First-principles data

normal spinel magnesium aluminate, P interstitial | DD-RSH-CAM (remark: this charge state isn't settled) | d<sub>NN</sub>(P–O) at q = +3: 1.58 Å | d<sub>NN</sub>(P–O) at q = 0: 1.59 Å | d<sub>NN</sub>(P–O) at q = -1: 1.67 Å